Simulation summary

We ran r2SCAN+D3(BJ) on a (001)-oriented NbVB surface (I4/mmm, no. 139) (6.5 Å thick film) and found that its D(E) averaged from about 0.2 eV below to about 0.2 eV above E_F is 0.666 states/eV per atom.